First-principles data

Task: estimate the r2SCAN+rVV10 result for an unsupported (001) nanosheet comprising 6 cationic layers of m-HfO₂ (P21/c) (adsorbate density 2 H₂O/26 Å² on each face) (remark: not checked against measurements).
Answer: surface stress along the 5.09 Å cell edge (tensile positive) 0.14 N/m, surface stress σs perpendicular to the 5.09 Å cell vector (negative if compressive) 1.32 N/m and shear surface stress along the 5.09 Å cell edge (absolute value) 0.61 N/m